Computed values

[r2SCAN] CuMo6Se8 [R-3]: ΔHf = -0.54 eV per atom
[r2SCAN+rVV10] Zn2P2S6 [C2/m]: calculated difference between the minimum direct gap and the fundamental band gap of the freestanding monolayer = 0.23 eV, isolated-layer ionization energy IE (work function if metallic) = 6.34 eV, vacuum level offset ΔE_vac between the two sides of an isolated layer = 0.00 eV, calculated bandgap difference ΔEg (isolated layer minus bulk crystal) = 0.21 eV, isolated-layer net areal moment density m/A = 0 μB per nm²
[r2SCAN] La2Ni2I [R-3m]: ΔHf = -0.77 eV per atom
[r2SCAN] U4CrSi3 [I4/mcm] (remark: the magnetic order is undecided): maximum magnetic moment on an individual atom = 3.08 Bohr magnetons, saturation magnetization = 0.00 T, spin polarization ratio at the Fermi energy (absolute value) = 0.0 %
[r2SCAN+U] K2MnPdF6 [P21/c]: maximum magnetic moment on an individual atom = 4.10 Bohr magnetons, saturation magnetization = 0.24 T, energetic preference for ferromagnetism over the lowest-lying alternative ordering = 52 meV per magnetic atom
[r2SCAN] Mn6PdBi6 [P-62m]: density = 9.21 g/cc, formation energy ΔEcp relative to the most competing phases = 74 meV per atom, crystal binding energy relative to isolated atoms = 2.90 eV per atom, DOS(EF) = 0.40 per eV per atom
[HSE06] gallium monobromide [Pnma]: calculated band gap = 1.63 eV
[r2SCAN] Fe5Co3 [Cmmm]: volume = 11.4 A^3/atom
[HSE06] TmInF6 [P-6] (remark: 4f levels left out): calculated band gap = 7.29 eV
[r2SCAN] IrPS [Pca21]: magnetic moment per atom = 0.00 μB per atom
[r2SCAN] KInI2 [P4/mmm]: volume = 43.4 A^3/atom
[r2SCAN] HfNi4P2 [P42/mnm]: density = 9.46 g/cc, formation energy ΔEcp relative to the most competing phases = -20 meV per atom, crystal binding energy relative to isolated atoms = 5.34 eV per atom, DOS(EF) = 0.77 per eV per atom
[the Bethe-Salpeter equation (on r2SCAN's bands)] cristobalite-type boron orthophosphate [I-4]: lowest singlet exciton binding energy from the Bethe–Salpeter equation = 1.356 eV, first bright exciton energy above S1 = 627 meV, total oscillator strength of the lowest bright exciton = 0.13 per nm³, first bright exciton's oscillator strength in its most strongly absorbed polarisation = 0.4 per nm³, ΔEST = 421.2 meV
[r2SCAN] Y2NiReO6 [P21/c]: maximum magnetic moment on an individual atom = 1.56 Bohr magnetons, saturation magnetization = 0.10 T, energetic preference for ferromagnetism over the lowest-lying alternative ordering = -107 meV per magnetic atom
[r2SCAN] CaHBO3 [P21]: density = 2.58 g/cc, formation energy ΔEcp relative to the most competing phases = 8 meV per atom, crystal binding energy relative to isolated atoms = 5.76 eV per atom
[PBE] VSiB [Cmcm]: Young's modulus = 439 GPa
[HSE06] CsRbPa2S6 [Fm-3m]: calculated minimum direct band gap = 2.11 eV
[HSE06] CsCoO2 [I-42d]: magnetic moment per atom = 0.00 μB per atom
[HSE06] GePN3 [P21]: calculated minimum direct band gap = 5.51 eV
[r2SCAN] LuFeNi2B2 [Cmmm]: ΔHf = -0.44 eV per atom
[r2SCAN] CaUF5 [P4/mmm]: density = 7.03 g/cc, crystal binding energy relative to isolated atoms = 5.77 eV per atom
[r2SCAN+rVV10] MnFeO3(OH) [Pm]: maximum magnetic moment on an individual atom = 3.82 Bohr magnetons, saturation magnetization = 0.39 T, energetic preference for ferromagnetism over the lowest-lying alternative ordering = -80 meV per magnetic atom
[r2SCAN+U] MnFe(PO4)2 [Pmc21]: calculated minimum direct band gap = 1.49 eV
[r2SCAN] Na2SiSe3 [C2/m]: ΔHf = -0.97 eV per atom
[r2SCAN] BaAg2PbSe4 [I222]: density = 6.23 g/cc, formation energy ΔEcp relative to the most competing phases = 68 meV per atom, crystal binding energy relative to isolated atoms = 3.36 eV per atom
[r2SCAN] KAu3Se2 [P-3m1]: ΔHf = -0.47 eV per atom
[r2SCAN] ScFe2Co [R-3m]: volume = 14.0 A^3/atom
[r2SCAN] Cs2KZn3As3 [P63/mcm]: volume = 29.5 A^3/atom
[r2SCAN] TlPt2S3 [P-3m1]: ΔHf = -0.55 eV per atom
[r2SCAN] BaOsH8 [I-4m2]: ΔHf = -0.38 eV per atom
[vdW-DF3-opt2] PdSeS [P21]: magnetic moment per atom = 0.00 μB per atom
[HSE06] B1 calcium sulphide: calculated band gap = 3.38 eV [expt.: band gap 4.41 eV]